HSE06 hybrid DFT run on Ti2ZrC (space group C2/m) finished: mean atomic volume = 15.5 Å³ per atom